Simulation summary

WNb<sub>2</sub>ZrN<sub>4</sub> (No. 156), Nb-site Mo (site 1 of 2), 1 out of 8
functional: HSE
ΔE<sub>sub</sub>: 1.9 eV

SnGa<sub>2</sub>CdO<sub>6</sub> (No. 15)
functional: MACE-MPA-0 (machine-learned potential)
isotropic shear modulus μ (Hill approximation): 33.64 GPa
polycrystalline Young's modulus (Hill): 91.29 GPa
Poisson's ratio (Hill): 0.357
aggregate compressional wave velocity V<sub>P</sub>: 5.300 km/s
shear sound speed (polycrystalline): 2.500 km/s
Θ<sub>D</sub> (elastic): 344.3 K